Simulation summary

vdW-DF run on ordered InP0.75As0.125Sb0.125 (Pm), neutral interstitial As, 32-atom cell, from the pure elements (remark: doubtful: it includes the strain energy of another functional's geometry) finished: formation energy E_f = 3.36 eV
vdW-DF-cx run on MoReV2S8 (Pmm2), neutral interstitial Mo, 24-atom cell, from the pure elements (remark: doubtful: it includes the strain energy of another functional's geometry) finished: formation energy E_f = 2.28 eV
DFT-r2SCAN run on GaPt6Nb (P4/mmm), neutral Pt-on-Ga antisite defect, 32-atom cell, from the pure elements finished: formation energy E_f = 1.66 eV
DFT (LDA) run on InCr6Si (Pm-3), neutral Si vacancy defect, 32-atom cell, from the pure elements (remark: doubtful: it includes the strain energy of another functional's geometry) finished: formation energy E_f = 4.87 eV
LAK run on Al2In4P5Sb (P1), neutral interstitial Sb, 48-atom cell, from the pure elements (remark: doubtful: it includes the strain energy of another functional's geometry) finished: formation energy E_f = 5.17 eV
MACE-MPA-0+D3(BJ) (machine-learned potential) run on Zn3HgCd2S6 (P3m1), neutral Cd vacancy defect (site 1 of 2), 36-atom cell, from the pure elements finished: formation energy E_f = 3.04 eV
DFT-r2SCAN run on Al4RhRu3 (I4/mmm), neutral Al-on-Ru antisite defect (site 1 of 2), 40-atom cell, from the pure elements finished: formation energy E_f = 0.26 eV
DFT-PBEsol run on Fe8Al (I4/mmm), neutral Al-on-Fe antisite (next to 2 Al and 12 Fe), 27-atom cell, Al-rich finished: formation energy E_f = -0.46 eV